Calculated properties

DFT-LDA gives Zr-substituted anatase TiO2 (1 Zr on Ti sites per 8 formula units) ((001) film at +2% biaxial strain, space group P2, the ideal anatase cell's axes a ≤ b, single domain at 0 K and fixed strain) (remark: the same calculation in r2SCAN+rVV10 missed its lab check; the cell is polar, so this may be a frozen ferroelectric's response) an average total (electronic + ionic) dielectric constant of 68.2, a static dielectric constant ε_s normal to the film plane of 29.9, a static κ along the a axis of 87.3, a static relative permittivity along the b axis of 87.3 and a static dielectric tensor component ε_cc of 30.0.